1. amorphous SiO2 film surface with an areal OH density of 4.1/nm², reaction O-[C3H9Si]* + WF6 → O-WF5* + [C3H9Si]F at a full inhibitor layer of (dimethylamino)trimethylsilane (bound by SiMe3(NMe2) + H* → SiC3H9* + C2H7N; 2.8 per nm²), less one molecule per cell,, surface cell area 1.45 nm²: r2SCAN+rVV10 (remark: one patch of a glass that a learned potential made; the slab has a lower form) q_B(reacting O, TS) from Bader charge analysis -1.46 e, q_B(reacting Si, TS) from Bader charge analysis 2.98 e, q_B(reacting W, TS) from Bader charge analysis 3.45 e, q_B(reacting F, TS) from Bader charge analysis -0.74 e
2. clean α-Al2O3(0001) surface, reaction HfCl4 → HfCl3* + Cl* (dissociative adsorption), 1.37 nm² supercell: r2SCAN+rVV10 net charge of the reacting O atom from Bader analysis of the transition state -1.56 e, net charge of the reacting Al atom from Bader analysis of the transition state 2.56 e, net charge of the reacting Hf atom from Bader analysis of the transition state 2.59 e, net charge of the reacting Cl atom from Bader analysis of the transition state -0.82 e
3. amorphous HfO2 film surface with an areal OH density of 6.7/nm², reaction [C4H10O3Si]H* + HfCp(NMe2)3 → [C4H10O3Si]Hf(C5H5)(NMe2)2* + HNMe2 (HfCp(NMe2)3 = (cyclopentadienyl)tris(dimethylamido)hafnium) at a full inhibitor layer of butyltrihydroxysilane (bound by Si(nBu)(OH)3 + OH* → SiC4H11O3* + H2O; 4.2 per nm²), less one molecule per cell,, surface cell area 1.19 nm²: r2SCAN+rVV10 (remark: an unconfirmed saddle; one patch of a glass that a learned potential made; the reference layer relaxed to a lower form) q_B(reacting O, TS) from Bader charge analysis -1.52 e, q_B(reacting H, TS) from Bader charge analysis 0.57 e, q_B(reacting Hf, TS) from Bader charge analysis 2.34 e, q_B(reacting N, TS) from Bader charge analysis -1.24 e